First-principles data

Compound	Symmetry	Case	experiment	Theory	Remark	Result
Ge3C	P3m1	(11-20) surface, 8.9 Å film	-	vdW-DF-cx	-	valence band maximum below the vacuum level 4.60 eV
diamond-cubic germanium	-	(111) surface plane, hydrogen-terminated film, 6.7 Å thick	-	r²SCAN	-	calculated energy gap 0.83 eV
chalcopyrite silver gallium sulfide	-	neutral Ag vacancy defect (Vac(Ag)), 32-atom supercell, referenced to the pure elements	-	LAK	doubtful: it includes the strain energy of another functional's geometry	formation energy 1.42 eV
tetragonal rutile tin dioxide	-	(001) surface plane, 6.5 Å thick film	SnO2 (P42/mnm): electron affinity 4.8 eV	optB86b-vdW	-	electron affinity 6.37 eV
BaMn2P2	I4/mmm, tetragonal	(101) surface plane, 7.3 Å thick film	-	GGA-PBE	-	calculated energy gap 0.00 eV
cesium hexafluorobismuthate (CsBiF6)	R-3, rhombohedral	(11-20) surface plane, 4.0 Å thick film	-	SevenNet-l3i5 (machine-learned potential)	doubtful	surface energy γ 0.07 J/m2
Ru2Fe4Co5Ni	I4/mmm, tetragonal	-	-	r²SCAN	doubtful: it includes the strain energy of another functional's geometry	E_form 0.10 eV per atom
FeCoPt2	Pmmm	(110) surface, 8.7 Å film	-	BLYP	-	DOS within ~0.2 eV of EF 0.967 states/eV per atom; spin polarisation near the Fermi level -61.21 %; maximum local spin moment 3.079 μ_B
Mo2S3Te	P3m1, trigonal	neutral Mo vacancy defect (Vac(Mo)) (next to 3 S and 3 Te), 24-atom supercell	-	PBE+D3(BJ)	doubtful: the moment doesn't fit the electron count, so bands are partly filled on this k-mesh	calculated electronic gap between occupied and empty levels 0.000 eV
BiFeO2S	P4mm	-	-	GGA-PBE	-	maximum local spin moment 3.384 μ_B
K2Mg2SbAs	Imma	-	-	GGA-PBEsol	-	electron band mass 0.14 mₑ
tungsten trioxide (WO3)	P4/mmm, tetragonal	neutral W vacancy defect (Vac(W)), biaxial ε∥ = -1% on (001), 32 atoms/cell	-	GGA-PBEsol	-	mean radial displacement of the defect's first coordination shell (positive outward) -0.065 Å; largest host-atom relaxation distance 0.223 Å